Computed values

hexagonal Er3NiGaS7 (erbium nickel gallium sulfide) [P63] | r2SCAN and HSE06 | strongest infrared line 210 cm-1 | strongest infrared line's intensity 1538 km/mol | total infrared intensity 4788 km/mol | highest polar longitudinal frequency 409 cm-1
triclinic B9Rb4S9 [P-1] | DFT (r2SCAN) | strongest infrared line 934 cm-1 | strongest infrared line's intensity 743 km/mol | total infrared intensity 4613 km/mol | highest polar longitudinal frequency 1018 cm-1
monoclinic SrTaF7 (strontium tantalum fluoride) [P21/m] | DFT (r2SCAN) | strongest infrared line 502 cm-1 | strongest infrared line's intensity 403 km/mol | total infrared intensity 2451 km/mol | highest polar longitudinal frequency 664 cm-1
trigonal F18InSb3 [P-3c1] | r2SCAN+rVV10 and r2SCAN | strongest infrared line 520 cm-1 | strongest infrared line's intensity 699 km/mol | total infrared intensity 4175 km/mol | highest polar longitudinal frequency 727 cm-1
orthorhombic Rb2CoSe2 (rubidium cobalt selenide) [Ibam] | r2SCAN+rVV10 and HSE06 | strongest infrared line 210 cm-1 | strongest infrared line's intensity 231 km/mol | total infrared intensity 498 km/mol | highest polar longitudinal frequency 247 cm-1
Ga3SiCN3 [Pm] | DFT (r2SCAN) | strongest infrared line 551 cm-1 | strongest infrared line's intensity 1423 km/mol | total infrared intensity 8370 km/mol | highest polar longitudinal frequency 894 cm-1
rhombohedral BCl2KO3Zn2 [R32] | DFT (r2SCAN) | strongest infrared line 1269 cm-1 | strongest infrared line's intensity 2759 km/mol | total infrared intensity 4146 km/mol | highest polar longitudinal frequency 1330 cm-1
orthorhombic CsPrCdTe3 (cesium praseodymium cadmium telluride) [Cmcm] | r2SCAN+rVV10 and r2SCAN | strongest infrared line 99 cm-1 | strongest infrared line's intensity 311 km/mol | total infrared intensity 840 km/mol | highest polar longitudinal frequency 168 cm-1
monoclinic Li2PtO3 (lithium platinum oxide) [C2/m] | DFT (r2SCAN) | strongest infrared line 517 cm-1 | strongest infrared line's intensity 560 km/mol | total infrared intensity 3622 km/mol | highest polar longitudinal frequency 667 cm-1
monoclinic Ba2YMoO6 (barium yttrium molybdenum oxide) [C2/m] | r2SCAN+U and HSE06 | strongest infrared line 555 cm-1 | strongest infrared line's intensity 2173 km/mol | total infrared intensity 12921 km/mol | highest polar longitudinal frequency 754 cm-1
orthorhombic RbAgUSe3 (rubidium silver uranium selenide) [Cmcm] | r2SCAN+rVV10 and HSE06 | strongest infrared line 134 cm-1 | strongest infrared line's intensity 419 km/mol | total infrared intensity 959 km/mol | highest polar longitudinal frequency 202 cm-1
tetragonal CsK2CoO2 (cesium potassium cobalt oxide) [I4/mmm] | r2SCAN and HSE06 | strongest infrared line 709 cm-1 | strongest infrared line's intensity 934 km/mol | total infrared intensity 1599 km/mol | highest polar longitudinal frequency 786 cm-1
Bi4Se3S3 [Pmc21] | r2SCAN+rVV10 and r2SCAN | strongest infrared line 80 cm-1 | strongest infrared line's intensity 1781 km/mol | total infrared intensity 7061 km/mol | highest polar longitudinal frequency 280 cm-1
orthorhombic BiK2MoO8P [Ibca] | DFT (r2SCAN) | strongest infrared line 928 cm-1 | strongest infrared line's intensity 1482 km/mol | total infrared intensity 9193 km/mol | highest polar longitudinal frequency 1105 cm-1
triclinic ZrTi2O6 (zirconium titanium oxide) [P1] | DFT (r2SCAN) | strongest infrared line 379 cm-1 | strongest infrared line's intensity 900 km/mol | total infrared intensity 17237 km/mol | highest polar longitudinal frequency 830 cm-1
cubic perovskite CsCaF3 [Pm-3m] | DFT (r2SCAN) | strongest infrared line 369 cm-1 | strongest infrared line's intensity 658 km/mol | total infrared intensity 1193 km/mol | highest polar longitudinal frequency 454 cm-1